Relaxed structures from a DFT study of atomic Cl adsorbed on Si-terminated CoSi2(111) precovered with 1.8 PF3 per nm²

They can include metastable forms and reference structures, such as a clean host or a free molecule. Learned potentials proposed many of the starting structures, and made any amorphous part.

A slab (ClCo36F6P2Si72), relaxed in rev-vdW-DF2 with the first 54 atoms held:
117
Lattice="11.3475 0 0 -5.6737 9.8272 0 0 0 27.5" pbc="T T F"
Si 0 2.184 6
Si 3.783 2.184 6
Si 7.565 2.184 6
Si -1.891 5.46 6
Si 1.891 5.46 6
Si 5.674 5.46 6
Si -3.782 8.735 6
Si 0 8.735 6
Si 3.783 8.735 6
Co 1.891 1.092 6.772
Co 5.674 1.092 6.772
Co 9.456 1.092 6.772
Co 0 4.368 6.772
Co 3.783 4.368 6.772
Co 7.565 4.368 6.772
Co -1.891 7.643 6.772
Co 1.891 7.643 6.772
Co 5.674 7.643 6.772
Si 0 0 7.544
Si 3.783 0 7.544
Si 7.565 0 7.544
Si -1.891 3.276 7.544
Si 1.891 3.276 7.544
Si 5.674 3.276 7.544
Si -3.783 6.552 7.544
Si 0 6.552 7.544
Si 3.783 6.552 7.544
Si 1.891 1.092 9.088
Si 5.674 1.092 9.088
Si 9.456 1.092 9.088
Si 0 4.368 9.088
Si 3.783 4.368 9.088
Si 7.565 4.368 9.088
Si -1.891 7.643 9.088
Si 1.891 7.643 9.088
Si 5.674 7.643 9.088
Co 0 0 9.861
Co 3.783 0 9.861
Co 7.565 0 9.861
Co -1.891 3.276 9.861
Co 1.891 3.276 9.861
Co 5.674 3.276 9.861
Co -3.783 6.552 9.861
Co 0 6.552 9.861
Co 3.783 6.552 9.861
Si 0 2.184 10.633
Si 3.783 2.184 10.633
Si 7.565 2.184 10.633
Si -1.891 5.46 10.633
Si 1.891 5.46 10.633
Si 5.674 5.46 10.633
Si -3.782 8.735 10.633
Si 0 8.735 10.633
Si 3.783 8.735 10.633
Si 7.582 0.014 12.18
Si -1.855 3.255 12.189
Si 1.907 3.261 12.17
Si 5.671 3.256 12.187
Si -0.003 6.528 12.188
Si 3.818 6.529 12.188
Si -3.766 6.562 12.19
Si -5.658 9.819 12.173
Si -1.873 9.816 12.173
Co 1.908 5.44 12.912
Co 0.016 8.725 12.922
Co 3.8 8.725 12.921
Co 0.043 2.161 12.958
Co 3.769 2.159 12.958
Co 7.58 2.21 12.968
Co -1.903 5.435 12.967
Co 5.715 5.435 12.967
Co -3.767 8.758 12.963
Si 5.686 1.083 13.677
Si 9.467 1.083 13.677
Si 0.011 4.357 13.694
Si 3.793 4.356 13.692
Si -1.88 7.638 13.692
Si 1.903 7.635 13.653
Si 5.686 7.639 13.692
Si 1.901 1.087 13.759
Si 7.576 4.362 13.797
Si 1.897 5.465 15.198
Si 0.038 8.722 15.227
Si 3.755 8.72 15.225
Si 0.058 2.152 15.258
Si 3.734 2.152 15.26
Si 7.569 2.2 15.299
Si -1.905 5.442 15.284
Si 5.699 5.441 15.282
Si -3.778 8.793 15.263
Co 1.894 7.62 15.94
Co 5.674 1.09 15.955
Co 9.462 1.089 15.954
Co 0.003 4.358 15.994
Co 3.787 4.358 15.99
Co -1.89 7.641 15.985
Co 5.679 7.641 15.986
Co 1.894 1.089 16.391
Co 7.568 4.372 16.394
Si -1.805 3.213 16.648
Si 5.589 3.212 16.647
Si -3.78 6.66 16.641
Si 1.894 3.386 16.67
Si 0.014 6.553 16.655
Si 3.772 6.551 16.657
Si -1.787 9.771 16.656
Si 5.574 9.772 16.651
Si 1.892 9.808 16.771
P 1.891 1.084 18.463
P 7.563 4.415 18.47
Cl 1.89 9.693 18.868
F -2.598 5.121 19.241
F 6.375 5.118 19.241
F -3.784 9.539 19.247
F 0.706 1.764 19.258
F 3.075 1.764 19.258
F 7.565 3.07 19.293

A slab (ClCo36F6P2Si72), relaxed in rev-vdW-DF2 with the first 54 atoms held:
117
Lattice="11.3475 0 0 -5.6737 9.8272 0 0 0 27.5" pbc="T T F"
Si 0 2.184 6
Si 3.783 2.184 6
Si 7.565 2.184 6
Si -1.891 5.46 6
Si 1.891 5.46 6
Si 5.674 5.46 6
Si -3.782 8.735 6
Si 0 8.735 6
Si 3.783 8.735 6
Co 1.891 1.092 6.772
Co 5.674 1.092 6.772
Co 9.456 1.092 6.772
Co 0 4.368 6.772
Co 3.783 4.368 6.772
Co 7.565 4.368 6.772
Co -1.891 7.643 6.772
Co 1.891 7.643 6.772
Co 5.674 7.643 6.772
Si 0 0 7.544
Si 3.783 0 7.544
Si 7.565 0 7.544
Si -1.891 3.276 7.544
Si 1.891 3.276 7.544
Si 5.674 3.276 7.544
Si -3.783 6.552 7.544
Si 0 6.552 7.544
Si 3.783 6.552 7.544
Si 1.891 1.092 9.088
Si 5.674 1.092 9.088
Si 9.456 1.092 9.088
Si 0 4.368 9.088
Si 3.783 4.368 9.088
Si 7.565 4.368 9.088
Si -1.891 7.643 9.088
Si 1.891 7.643 9.088
Si 5.674 7.643 9.088
Co 0 0 9.861
Co 3.783 0 9.861
Co 7.565 0 9.861
Co -1.891 3.276 9.861
Co 1.891 3.276 9.861
Co 5.674 3.276 9.861
Co -3.783 6.552 9.861
Co 0 6.552 9.861
Co 3.783 6.552 9.861
Si 0 2.184 10.633
Si 3.783 2.184 10.633
Si 7.565 2.184 10.633
Si -1.891 5.46 10.633
Si 1.891 5.46 10.633
Si 5.674 5.46 10.633
Si -3.782 8.735 10.633
Si 0 8.735 10.633
Si 3.783 8.735 10.633
Si 7.563 0.012 12.174
Si -1.871 3.263 12.183
Si 1.897 3.299 12.177
Si 5.661 3.261 12.186
Si -0.012 6.546 12.174
Si 3.801 6.54 12.173
Si -3.777 6.569 12.186
Si -1.868 9.813 12.178
Si 5.656 9.809 12.177
Co 0.031 2.165 12.947
Co 7.567 2.199 12.942
Co -1.904 5.449 12.942
Co 5.692 5.448 12.94
Co 3.761 2.167 12.956
Co 1.895 5.492 12.954
Co 0.024 8.72 12.963
Co 3.756 8.714 12.954
Co -3.779 8.761 12.956
Si 1.895 1.089 13.746
Si 5.674 1.093 13.696
Si 9.455 1.091 13.677
Si 0 4.368 13.677
Si 3.781 4.366 13.687
Si 7.561 4.369 13.747
Si -1.893 7.642 13.696
Si 1.885 7.646 13.747
Si 5.673 7.644 13.687
Si 0.058 2.149 15.24
Si 7.564 2.232 15.23
Si -1.935 5.435 15.23
Si 5.694 5.447 15.231
Si 3.733 2.171 15.259
Si 1.874 5.527 15.25
Si 0.036 8.713 15.259
Si 3.714 8.714 15.25
Si -3.797 8.783 15.259
Co 5.667 1.1 15.998
Co 9.453 1.1 15.966
Co -0.01 4.365 15.966
Co 3.754 4.383 15.983
Co -1.903 7.643 15.998
Co 5.645 7.658 15.983
Co 7.53 4.386 16.148
Co 1.888 1.093 16.394
Co 1.871 7.654 16.401
Si 7.562 0.118 16.647
Si 5.575 3.258 16.63
Si 1.87 3.387 16.644
Si -0.105 6.493 16.647
Si -3.818 6.643 16.63
Si 5.566 9.788 16.644
Si -1.807 3.226 16.665
Si 3.853 6.509 16.657
Si -1.808 9.778 16.655
Cl 8.346 3.916 18.368
P 1.871 1.102 18.46
P 1.873 7.652 18.466
F 0.679 1.788 19.245
F 3.049 1.79 19.261
F 1.869 6.285 19.263
F 0.688 8.338 19.259
F 3.057 8.335 19.263
F -3.807 9.564 19.26

A slab (ClCo36F6P2Si72), relaxed in rev-vdW-DF2 with the first 54 atoms held:
117
Lattice="11.3475 0 0 -5.6737 9.8272 0 0 0 27.5" pbc="T T F"
Si 0 2.184 6
Si 3.783 2.184 6
Si 7.565 2.184 6
Si -1.891 5.46 6
Si 1.891 5.46 6
Si 5.674 5.46 6
Si -3.782 8.735 6
Si 0 8.735 6
Si 3.783 8.735 6
Co 1.891 1.092 6.772
Co 5.674 1.092 6.772
Co 9.456 1.092 6.772
Co 0 4.368 6.772
Co 3.783 4.368 6.772
Co 7.565 4.368 6.772
Co -1.891 7.643 6.772
Co 1.891 7.643 6.772
Co 5.674 7.643 6.772
Si 0 0 7.544
Si 3.783 0 7.544
Si 7.565 0 7.544
Si -1.891 3.276 7.544
Si 1.891 3.276 7.544
Si 5.674 3.276 7.544
Si -3.783 6.552 7.544
Si 0 6.552 7.544
Si 3.783 6.552 7.544
Si 1.891 1.092 9.088
Si 5.674 1.092 9.088
Si 9.456 1.092 9.088
Si 0 4.368 9.088
Si 3.783 4.368 9.088
Si 7.565 4.368 9.088
Si -1.891 7.643 9.088
Si 1.891 7.643 9.088
Si 5.674 7.643 9.088
Co 0 0 9.861
Co 3.783 0 9.861
Co 7.565 0 9.861
Co -1.891 3.276 9.861
Co 1.891 3.276 9.861
Co 5.674 3.276 9.861
Co -3.783 6.552 9.861
Co 0 6.552 9.861
Co 3.783 6.552 9.861
Si 0 2.184 10.633
Si 3.783 2.184 10.633
Si 7.565 2.184 10.633
Si -1.891 5.46 10.633
Si 1.891 5.46 10.633
Si 5.674 5.46 10.633
Si -3.782 8.735 10.633
Si 0 8.735 10.633
Si 3.783 8.735 10.633
Si 7.558 0.023 12.187
Si 1.902 3.267 12.176
Si 5.651 3.253 12.186
Si 9.467 3.255 12.184
Si -0.02 6.545 12.186
Si 3.799 6.533 12.18
Si -3.785 6.567 12.178
Si -1.89 9.825 12.171
Si 5.67 9.826 12.165
Co 1.891 5.455 12.915
Co -0.005 8.746 12.937
Co 3.78 8.729 12.903
Co 0.028 2.166 12.957
Co 3.766 2.153 12.999
Co 7.552 2.206 12.987
Co -1.92 5.439 12.954
Co 5.696 5.438 12.954
Co -3.79 8.764 12.955
Si 9.457 1.084 13.681
Si -0.006 4.366 13.685
Si 3.778 4.363 13.691
Si -1.9 7.643 13.681
Si 1.882 7.644 13.676
Si 5.664 7.64 13.677
Si 1.886 1.088 13.763
Si 5.67 1.089 13.757
Si 7.557 4.368 13.771
Si 0.045 2.159 15.249
Si 1.877 5.492 15.196
Si -0.01 8.73 15.225
Si 3.755 8.709 15.175
Si -3.841 8.772 15.238
Si 3.719 2.13 15.305
Si 7.56 2.202 15.29
Si -1.934 5.458 15.261
Si 5.679 5.464 15.254
Co 9.465 1.098 15.976
Co -0.02 4.378 15.982
Co 3.761 4.36 15.991
Co 1.865 7.642 15.997
Co 5.64 7.633 15.985
Co -1.929 7.651 15.971
Co 5.693 1.101 16.103
Co 1.869 1.089 16.426
Co 7.561 4.379 16.395
Si -1.808 3.23 16.633
Si 5.586 3.306 16.583
Si 1.858 3.401 16.647
Si -0.023 6.559 16.65
Si 1.981 9.787 16.619
Si 3.748 6.555 16.674
Si -3.804 6.67 16.66
Si -1.902 9.732 16.699
Si 5.555 9.75 16.652
Cl 5.094 0.505 18.366
P 1.67 1.175 18.485
P 7.563 4.361 18.462
F 0.344 1.732 19.147
F 7.535 2.975 19.228
F -2.593 5.011 19.271
F 6.386 5.046 19.266
F -3.897 9.671 19.334
F 2.667 2.037 19.36

A slab (ClCo36F6P2Si72), relaxed in rev-vdW-DF2 with the first 54 atoms held:
117
Lattice="11.3475 0 0 -5.6737 9.8272 0 0 0 27.5" pbc="T T F"
Si 0 2.184 6
Si 3.783 2.184 6
Si 7.565 2.184 6
Si -1.891 5.46 6
Si 1.891 5.46 6
Si 5.674 5.46 6
Si -3.782 8.735 6
Si 0 8.735 6
Si 3.783 8.735 6
Co 1.891 1.092 6.772
Co 5.674 1.092 6.772
Co 9.456 1.092 6.772
Co 0 4.368 6.772
Co 3.783 4.368 6.772
Co 7.565 4.368 6.772
Co -1.891 7.643 6.772
Co 1.891 7.643 6.772
Co 5.674 7.643 6.772
Si 0 0 7.544
Si 3.783 0 7.544
Si 7.565 0 7.544
Si -1.891 3.276 7.544
Si 1.891 3.276 7.544
Si 5.674 3.276 7.544
Si -3.783 6.552 7.544
Si 0 6.552 7.544
Si 3.783 6.552 7.544
Si 1.891 1.092 9.088
Si 5.674 1.092 9.088
Si 9.456 1.092 9.088
Si 0 4.368 9.088
Si 3.783 4.368 9.088
Si 7.565 4.368 9.088
Si -1.891 7.643 9.088
Si 1.891 7.643 9.088
Si 5.674 7.643 9.088
Co 0 0 9.861
Co 3.783 0 9.861
Co 7.565 0 9.861
Co -1.891 3.276 9.861
Co 1.891 3.276 9.861
Co 5.674 3.276 9.861
Co -3.783 6.552 9.861
Co 0 6.552 9.861
Co 3.783 6.552 9.861
Si 0 2.184 10.633
Si 3.783 2.184 10.633
Si 7.565 2.184 10.633
Si -1.891 5.46 10.633
Si 1.891 5.46 10.633
Si 5.674 5.46 10.633
Si -3.782 8.735 10.633
Si 0 8.735 10.633
Si 3.783 8.735 10.633
Si -1.86 3.253 12.187
Si 1.903 3.299 12.184
Si 5.668 3.251 12.185
Si 0.012 6.545 12.174
Si 3.797 6.543 12.173
Si -3.768 6.568 12.188
Si -1.859 9.805 12.187
Si 1.902 9.809 12.169
Si 5.665 9.806 12.186
Co 7.577 2.166 12.924
Co -1.88 5.449 12.915
Co 5.689 5.448 12.913
Co 0.043 2.163 12.953
Co 3.761 2.162 12.954
Co 1.903 5.494 12.967
Co 0.037 8.707 12.976
Co 3.766 8.704 12.976
Co -3.772 8.761 12.966
Si 5.681 1.083 13.667
Si 9.464 1.082 13.666
Si 0.008 4.365 13.685
Si 3.79 4.365 13.683
Si 7.573 4.354 13.675
Si -1.882 7.636 13.693
Si 5.68 7.635 13.691
Si 1.897 1.087 13.783
Si 1.896 7.651 13.787
Si 7.564 2.18 15.235
Si -1.917 5.446 15.202
Si 5.699 5.447 15.2
Si 0.032 2.177 15.264
Si 3.749 2.178 15.266
Si 1.889 5.532 15.266
Si 0.062 8.712 15.296
Si 3.717 8.711 15.297
Si -3.785 8.763 15.28
Co 5.654 1.094 15.935
Co 9.472 1.093 15.933
Co 0.003 4.375 15.978
Co 3.774 4.376 15.975
Co 7.562 4.365 15.985
Co -1.899 7.641 15.986
Co 5.674 7.642 15.983
Co 1.888 1.102 16.392
Co 1.886 7.667 16.444
Si -1.896 3.29 16.639
Si 5.669 3.291 16.635
Si 1.889 3.386 16.635
Si -1.81 9.782 16.633
Si 5.584 9.781 16.631
Si -0.11 6.5 16.653
Si 3.883 6.5 16.655
Si 7.559 6.538 16.671
Si 7.561 0.161 16.837
P 1.882 1.108 18.464
P 1.884 7.362 18.504
Cl 7.561 0.845 18.853
F 1.883 5.883 19.071
F 0.696 1.791 19.253
F 3.068 1.791 19.255
F -3.792 9.565 19.251
F 0.693 7.895 19.391
F 3.075 7.894 19.392

A slab (Co36F6P2Si72), relaxed in rev-vdW-DF2 with the first 54 atoms held:
116
Lattice="11.3475 0 0 -5.6737 9.8272 0 0 0 27.5" pbc="T T F"
Si 0 2.184 6
Si 3.783 2.184 6
Si 7.565 2.184 6
Si -1.891 5.46 6
Si 1.891 5.46 6
Si 5.674 5.46 6
Si -3.782 8.735 6
Si 0 8.735 6
Si 3.783 8.735 6
Co 1.891 1.092 6.772
Co 5.674 1.092 6.772
Co 9.456 1.092 6.772
Co 0 4.368 6.772
Co 3.783 4.368 6.772
Co 7.565 4.368 6.772
Co -1.891 7.643 6.772
Co 1.891 7.643 6.772
Co 5.674 7.643 6.772
Si 0 0 7.544
Si 3.783 0 7.544
Si 7.565 0 7.544
Si -1.891 3.276 7.544
Si 1.891 3.276 7.544
Si 5.674 3.276 7.544
Si -3.783 6.552 7.544
Si 0 6.552 7.544
Si 3.783 6.552 7.544
Si 1.891 1.092 9.088
Si 5.674 1.092 9.088
Si 9.456 1.092 9.088
Si 0 4.368 9.088
Si 3.783 4.368 9.088
Si 7.565 4.368 9.088
Si -1.891 7.643 9.088
Si 1.891 7.643 9.088
Si 5.674 7.643 9.088
Co 0 0 9.861
Co 3.783 0 9.861
Co 7.565 0 9.861
Co -1.891 3.276 9.861
Co 1.891 3.276 9.861
Co 5.674 3.276 9.861
Co -3.783 6.552 9.861
Co 0 6.552 9.861
Co 3.783 6.552 9.861
Si 0 2.184 10.633
Si 3.783 2.184 10.633
Si 7.565 2.184 10.633
Si -1.891 5.46 10.633
Si 1.891 5.46 10.633
Si 5.674 5.46 10.633
Si -3.782 8.735 10.633
Si 0 8.735 10.633
Si 3.783 8.735 10.633
Si 7.579 0.018 12.187
Si -1.86 3.258 12.186
Si 1.903 3.269 12.175
Si 5.667 3.259 12.186
Si -0.008 6.531 12.187
Si 3.815 6.533 12.188
Si -3.771 6.566 12.186
Si -5.661 9.821 12.174
Si -1.877 9.819 12.174
Co 1.904 5.452 12.917
Co 0.013 8.728 12.916
Co 3.796 8.728 12.916
Co 0.036 2.163 12.962
Co 3.768 2.161 12.963
Co 7.576 2.21 12.962
Co -1.908 5.436 12.963
Co 5.712 5.437 12.962
Co -3.77 8.759 12.962
Si 5.681 1.086 13.694
Si 9.466 1.087 13.695
Si 0.009 4.362 13.696
Si 3.789 4.362 13.694
Si -1.882 7.64 13.694
Si 1.9 7.639 13.681
Si 5.682 7.641 13.694
Si 1.897 1.089 13.762
Si 7.572 4.364 13.788
Si 1.892 5.486 15.206
Si 0.024 8.721 15.205
Si 3.759 8.721 15.205
Si 0.051 2.154 15.263
Si 3.731 2.155 15.265
Si 7.564 2.206 15.275
Si -1.911 5.449 15.276
Si 5.694 5.448 15.274
Si -3.783 8.794 15.264
Co 5.671 1.093 15.99
Co 9.455 1.093 15.992
Co -0.001 4.368 15.993
Co 3.782 4.368 15.992
Co -1.893 7.645 15.99
Co 1.89 7.644 15.999
Co 5.673 7.643 15.991
Co 1.889 1.093 16.392
Co 7.563 4.368 16.395
Si -1.804 3.225 16.647
Si 5.58 3.223 16.646
Si -3.784 6.658 16.645
Si 1.889 3.394 16.669
Si 0.004 6.558 16.673
Si 3.771 6.558 16.674
Si -1.793 9.77 16.668
Si 1.887 9.82 16.672
Si 5.569 9.769 16.668
P 1.886 1.092 18.461
P 7.557 4.374 18.464
F 0.702 1.775 19.258
F 3.071 1.774 19.257
F 7.557 3.009 19.262
F -2.605 5.061 19.255
F 6.373 5.061 19.255
F -3.788 9.551 19.255
